triclinic CaF₆HgTl₂ (P1, No. 1), neutral vacant thallium site (6-fold site), simulation box of 30 atoms; DD-r²SCANH (remark: doubtful); computed max. energy gap near EF 3.045 eV
orthorhombic Ba₃S₄Sn (Pmm2, No. 25), neutral vacant sulfur site (next to 5 Ba and 1 Sn), simulation box of 32 atoms; HSE06 hybrid DFT; computed max. energy gap near EF 1.053 eV; computed HOMO-LUMO energy gap ΔEHL 0.188 eV
Bi2TeO5 (Aem2), Hf substituting for Bi (3-fold site), 1 in 8; HSE06+D3(BJ) (remark: doubtful: it includes the strain energy of another functional's geometry); energy of substitution -5.1 eV
Sr2Pt2Pd2P3 (I-4m2), (100) surface, 8.3 Å film; r2SCAN meta-GGA; computed VBM–CBM gap 0.0 eV
trigonal Mo₄Ta₅ (P3̄m1, No. 164); HISS; mean density of states in a window of roughly ±0.4 eV centred on EF 0.642 states/eV per atom
ZrVS2Se2 (P2/m), sheet, 2 layers; PBEsol+DMFT; largest lasting magnetic moment of any d shell in the paramagnetic regime 1.045 Bohr magnetons; maximum instantaneous local moment of a d shell 1.958 Bohr magnetons; quasiparticle mass enhancement 1/Z 1.841
tetragonal Hg₂STe (I4̄2d, No. 122); HSE03; computed HOMO-LUMO energy gap ΔEHL 0.000 eV
CuO₆RhSr₂, (100)-oriented slab, ca. 10 Å thick, outermost oxygen exchanged for sulfur; DFT-LDA; computed VBM–CBM gap 0.0 eV
orthorhombic Al₃CoIr₂Rh₃Ti₃ (Imm2, No. 44); MACE-MPA-0 (machine-learned potential) (remark: doubtful: it relaxed to a cell whose proportions differ from the given one's by over 8%); modulus of rigidity (Hill average) 58.41 GPa; VRH-averaged elastic modulus E 160.7 GPa; highest phonon frequency at q = 0 for the cell used in the calculation 332.6 1/cm; formation energy referenced to the I4̄m2 phases of TiIrRhAl and TiCoRhAl 1.318 meV atom⁻¹; Poisson's ratio (Hill) 0.376; longitudinal wave velocity of the polycrystalline aggregate 5.519 km/s
monoclinic SSeSn (C2/m, No. 12); r²SCAN+D3(BJ) (remark: doubtful); reciprocal of the direction-averaged inverse hole effective mass 0.482 m0
tetragonal MoSi₂Zr₂ (P4/mbm, No. 127); r2SCAN meta-GGA; lattice parameter a 6.712 Å; cell parameter along the c axis 3.799 Å
trigonal Bi₂CsK₂Rb₃ (P3m1, No. 156), neutral cesium-on-potassium antisite (next to 3 Bi, 3 Cs and 3 Rb), simulation box of 32 atoms; HSE06 hybrid DFT; computed max. energy gap near EF 0.337 eV; computed HOMO-LUMO energy gap ΔEHL 0.337 eV
In4GaNAs4 (I-4), (100) surface, 18.2 Å film; HSE06 hybrid DFT; computed lowest direct bandgap 1.059 eV
rhombohedral CdGeIn₂O₆ (R3, No. 146), neutral indium-on-germanium antisite, simulation box of 40 atoms; r²SCAN+rVV10; total spin moment per cell 1 Bohr magnetons; highest spin magnetic moment among all atomic sites 0.091 Bohr magnetons
BaThP2O8 (C2/c), neutral P vacancy, 48-atom cell; HSE06 hybrid DFT; mean outward displacement of first-shell atoms from the defect site -0.265 Å; maximum host-atom displacement Δr_max 1.199 Å
trigonal AgCl₆Rb₂Rh(101̄0) (P3̄m1, No. 164), 12.0 Å slab; DFT (PBEsol); surface energy 0.1 J/m²
trigonal InS₃Si (P3̄1m, No. 162); PET-MAD-S 1.6+D3(BJ) (machine-learned potential); average volume per atom 22 Å³ per atom
rhombohedral BiC₂V₅Zr₆ (R3m, No. 160), distant dopant pair; TM (remark: doubtful: it includes the strain energy of another functional's geometry); pair interaction energy E_int (negative values indicate attraction) 0.370 eV
MnCo4Ga3 (R-3m), Fe substituting for Co (8-fold site), 1 in 16; DFT (PBEsol) (remark: doubtful: the average over energy may be far from the value at the Fermi level itself, and can even change the other way); mean density of states in a window of roughly ±0.4 eV centred on EF 0.642 states/eV per atom; near-EF spin polarization 33.31 %
tetragonal IrLaRhSb₂(100) (P4/nmm, No. 129), 4.6 Å slab; DFT (PBEsol); WF 3.7 eV
orthorhombic Cd₅Sc₆Si (Cmmm, No. 65); r2SCAN meta-GGA; mean density of states in a window of roughly ±0.4 eV centred on EF 0.740 states/eV per atom
trigonal Al₂GaP₃ (P3m1, No. 156), neutral vacant phosphorus site (next to 4 Al), simulation box of 24 atoms; r2SCAN meta-GGA; mean outward displacement of first-shell atoms from the defect site -0.154 Å; maximum host-atom displacement Δr_max 0.334 Å
monoclinic Ba₂Cd₂Cu₂S₅(100) (C2/m, No. 12), 19.9 Å slab; LDA+U (remark: doubtful: it includes the strain energy of another functional's geometry); surface energy 0.6 J/m²
rhombohedral Co₄Fe(0001) (R3̄m, No. 166), 8.0 Å slab; r2SCAN meta-GGA; WF 4.5 eV
cubic rubidium magnesium trichloride, copper-on-magnesium substitution, on 1 of 7 sublattice sites; PBEsol+D3; computed max. energy gap near EF 3.491 eV; computed HOMO-LUMO energy gap ΔEHL 0.000 eV
orthorhombic Co₂MgSc (Cmcm, No. 63); PBEsol+DMFT; largest lasting magnetic moment of any d shell in the paramagnetic regime 0.186 Bohr magnetons; maximum instantaneous local moment of a d shell 1.352 Bohr magnetons; quasiparticle mass enhancement 1/Z 1.407
rhombohedral NiSi₂Sr (R3m, No. 160), neutral vacant strontium site, supercell size: 32 atoms, reference: pure elements; r2SCAN meta-GGA; formation energy E_f 2.4 eV
Zn2OS (I-42d), (110) surface, 8.7 Å film; DFT (PBEsol); conduction band minimum below the vacuum level 4.3 eV
trigonal O₈SiSrV₂(101̄0) (P3̄, No. 147), 13.8 Å slab; HSE06 hybrid DFT; computed lowest direct bandgap 4.600 eV
rhombohedral CoSi₃₁ (R3, No. 146), near configuration; DFT (PBEsol) (remark: doubtful: the moment doesn't fit the electron count, so bands are partly filled on this k-mesh); total spin moment per cell 1.252 Bohr magnetons; highest spin magnetic moment among all atomic sites 0.946 Bohr magnetons
A15 Nb₃Pt (Pm3̄n, No. 223), palladium-on-niobium substitution, on 1 of 24 sublattice sites; rMS-RPBEl; mean density of states in a window of roughly ±0.4 eV centred on EF 0.965 states/eV per atom
tetragonal Ba₂SrZn(110) (P4mm, No. 99), 8.5 Å slab; MACE-MPA-0 (machine-learned potential); surface energy 0.3 J/m²